DFT results

the (101) surface of non-polar orthorhombic (Pbcn) Hf0.5Zr0.5O2, with water at a chemical potential of -1.0 eV from a free molecule's energy at 0 K, lowest termination found
functional: r2SCAN+rVV10
remark: this method missed its lab check
γ: 1.12 J/m2

oxygen vacancy (V_O) close to the interface between amorphous HfO2 and amorphous In2O3, d = 4.1 Å from interface 1 into a-HfO2, local coordination 4 × Hf
functional: r2SCAN
remark: one site in one model; one charge is only metastable; the defect moves or rebonds away from this site; a lower structure may be missing; the same calculation in HSE06 missed its lab check
ε(+2/0) − E_VBM, a-In2O3: 3.37 eV

interstitial oxygen close to the interface of o-Hf0.5Zr0.5O2(100) with amorphous Al2O3, 0.6 Å into the orthorhombic Hf0.5Zr0.5O2 from interface 1, bonded to 1 Hf + 1 O + 1 Zr at charge 0, bonded to 2 Al + 1 Hf + 1 Zr at charge -2, Fermi level at the VBM of orthorhombic Hf0.5Zr0.5O2, against O2 molecules
functional: HSE06
remark: one site in one model; the defect moves or rebonds away from this site; its depth differs with its charge; not checked against measurements
defect formation energy in charge state -2: 6.16 eV

amorphous Ga2O3, O atom (bonded to 3 Ga; 2.83 Å from the defect) at an O vacancy holding one H (charge +1; as H on metal; the missing O was bonded to 3 Ga; nearest metals Ga at 1.7 Å, Ga at 2.1 Å, Ga at 2.3 Å, Ga at 3.3 Å and Ga at 3.3 Å)
functional: HSE06 on r2SCAN geometries
remark: such values missed their lab check; a learned potential made the glass
¹⁷O quadrupole coupling constant (C_Q): 6.33 MHz